formula  space group  method  result  experiment
Pt₄Fe₂Cr  #12  DFT (r2SCAN)  density 15.66 g/cm3; decomposition energy ΔE_d (compound minus competing phases) 15 meV/atom; E_coh 5.43 eV/atom; density of states at the Fermi energy 0.60 per eV per atom  -
Mn11GaGe11BO36  P1  hybrid DFT (HSE06)  density 4.92 g/cm3; decomposition energy ΔE_d (compound minus competing phases) 25 meV/atom  -
SnF₃  #15  DFT (r2SCAN)  density 4.64 g/cm3; decomposition energy ΔE_d (compound minus competing phases) -16 meV/atom; E_coh 4.08 eV/atom  -
AgHf₂B₃  #63  DFT (r2SCAN)  density 11.55 g/cm3; E_coh 6.47 eV/atom; density of states at the Fermi energy 0.188 per eV per atom  -
V₂Mg₆O₉  #162  r²SCAN+U  density 3.94 g/cm3; decomposition energy ΔE_d (compound minus competing phases) 56 meV/atom  -
KBa3CdAsS3  R3m  DFT (r2SCAN)  density 4.09 g/cm3; decomposition energy ΔE_d (compound minus competing phases) 64 meV/atom; E_coh 3.94 eV/atom  -
Sc6Ni8Zn15  Fm-3m  DFT (r2SCAN)  density 6.84 g/cm3; decomposition energy ΔE_d (compound minus competing phases) 26 meV/atom; E_coh 3.24 eV/atom; density of states at the Fermi energy 0.46 per eV per atom  -
Pd2GaAlGe4Ir4Te6  P21  r²SCAN+rVV10  density 9.72 g/cm3; decomposition energy ΔE_d (compound minus competing phases) 45 meV/atom; E_coh 4.73 eV/atom  -
TmBa₂₆O₂₆N  #225  r²SCAN0  density 6.19 g/cm3; decomposition energy ΔE_d (compound minus competing phases) 25 meV/atom  -
Sn₃Ti₄CaO₁₂  #148  DFT (r2SCAN)  density 4.19 g/cm3; decomposition energy ΔE_d (compound minus competing phases) 72 meV/atom; E_coh 5.94 eV/atom  -
CaO  #87  DFT (r2SCAN)  density 3.08 g/cm3; decomposition energy ΔE_d (compound minus competing phases) 107 meV/atom; E_coh 5.57 eV/atom  CaO (cubic, Fm-3m): density = 3.4 g/cm³ (293 K), cohesive energy = 5.5 eV per atom (atomization enthalpy at 298 K, thermochemical cycle)
W₃NaS₇  #1  r²SCAN+rVV10  density 5.14 g/cm3; decomposition energy ΔE_d (compound minus competing phases) 53 meV/atom; E_coh 5.23 eV/atom  -
AuNbTaC  #166  DFT (r2SCAN)  density 13.39 g/cm3; decomposition energy ΔE_d (compound minus competing phases) 27 meV/atom; E_coh 6.83 eV/atom; density of states at the Fermi energy 0.38 per eV per atom  -
La2SnSb2Se3  P4/nmm  DFT (PBEsol)  density 6.75 g/cm3; decomposition energy ΔE_d (compound minus competing phases) 28 meV/atom; density of states at the Fermi energy 0.16 per eV per atom  -
SnBa₃S₅  #130  DFT (r2SCAN)  density 4.35 g/cm3; decomposition energy ΔE_d (compound minus competing phases) 24 meV/atom; E_coh 4.49 eV/atom  -
Al₇GaSc₄Lu₄O₂₄  #2  hybrid DFT (HSE06)  density 6.51 g/cm3; decomposition energy ΔE_d (compound minus competing phases) 48 meV/atom  -
Ni₃Gd  #194  DFT (r2SCAN)  density 9.70 g/cm3; decomposition energy ΔE_d (compound minus competing phases) -3 meV/atom; E_coh 4.82 eV/atom; density of states at the Fermi energy 0.74 per eV per atom  -
Al₅GaSb₆  #157  DFT (r2SCAN)  density 4.41 g/cm3; E_coh 3.26 eV/atom  -
Hg₄Pd₅La  #65  DFT (r2SCAN)  density 12.71 g/cm3; decomposition energy ΔE_d (compound minus competing phases) 100 meV/atom; E_coh 3.00 eV/atom; density of states at the Fermi energy 0.32 per eV per atom  -
MoSc₂₂LuSe₂₄S₂₄  #1  HSEsol  density 4.32 g/cm3; decomposition energy ΔE_d (compound minus competing phases) 69 meV/atom  -
Ba6Mg20In3  Imm2  DFT (r2SCAN)  density 3.21 g/cm3; decomposition energy ΔE_d (compound minus competing phases) 7 meV/atom; E_coh 2.03 eV/atom; density of states at the Fermi energy 0.41 per eV per atom  -
Ag₃GeTe₄  #121  r²SCAN+rVV10  density 6.17 g/cm3; decomposition energy ΔE_d (compound minus competing phases) 26 meV/atom; E_coh 2.99 eV/atom; density of states at the Fermi energy 0.59 per eV per atom  -
Ti₁₁PbK₁₂S₃₀  #1  r²SCANh  density 2.70 g/cm3  -
Ca2C3  Pa-3  r²SCAN+rVV10  density 2.35 g/cm3; decomposition energy ΔE_d (compound minus competing phases) 35 meV/atom; E_coh 5.77 eV/atom  -
Zn₂HgSe₃  #9  r²SCAN+rVV10  density 6.44 g/cm3; decomposition energy ΔE_d (compound minus competing phases) 15 meV/atom; E_coh 2.64 eV/atom  -
MoO₃  #13  DFT (r2SCAN)  density 4.41 g/cm3; decomposition energy ΔE_d (compound minus competing phases) -33 meV/atom; E_coh 5.61 eV/atom  MoO3 (Pnma): density = 4.69 g/cm³ (298 K); MoO3 (orthorhombic, Pnma): cohesive energy = 2136 kJ/mol (atomization energy at 0 K)
CrGeTe₃  #148  r²SCAN+rVV10  density 5.95 g/cm3; decomposition energy ΔE_d (compound minus competing phases) -44 meV/atom; E_coh 3.37 eV/atom  density = 6.091 g/cm³ (trigonal, 293 K, calculated from X-ray cell)
Zn₁₆Mg₁₅NaHTe₃₁  #8  HSEsol  density 4.61 g/cm3  -
Pt₃K₂Sb₃  #193  r²SCAN+rVV10  density 6.69 g/cm3; decomposition energy ΔE_d (compound minus competing phases) 312 meV/atom; E_coh 3.79 eV/atom; density of states at the Fermi energy 0.44 per eV per atom  -
Ti₄KSiO₂Te₂  #123  DFT (r2SCAN)  density 4.65 g/cm3; decomposition energy ΔE_d (compound minus competing phases) 70 meV/atom; E_coh 5.11 eV/atom; density of states at the Fermi energy 0.38 per eV per atom  -
NiS₂O₇  #4  r²SCAN+U  density 3.02 g/cm3; decomposition energy ΔE_d (compound minus competing phases) -46 meV/atom  -
Ga₄CdPt₄Si₃  #160  DFT (r2SCAN)  density 9.91 g/cm3; decomposition energy ΔE_d (compound minus competing phases) 36 meV/atom; E_coh 4.61 eV/atom; density of states at the Fermi energy 0.30 per eV per atom  -